First-principles data

A neutral vacant Mg site in MgZnHf2O6 (R3) (40-atom supercell, elemental reference states) was studied in GGA-PBE, where its energy of formation equals 7.9 eV.

Within rev-vdW-DF2, N-site C (site 3 of 5) in Al2B3N5 (Cm) (C doping level: 20%) is found to have a unit-cell parameter a of 5.603 angstrom, a unit-cell edge length b of 2.716 angstrom, a c lattice constant of 11.81 angstrom, a mean distance between the dopant and its 3 nearest neighbours of 1.565 angstrom and an atomic volume change ΔΩ/Ω0 of 1.770 %.